Simulation summary

Q: What does MACE-MPA-0 (machine-learned potential) give for orthorhombic BaPtGaSnGe (Aem2) (superlattice, 1/1 stacking)?
A: The formation energy is -0.67 eV/atom.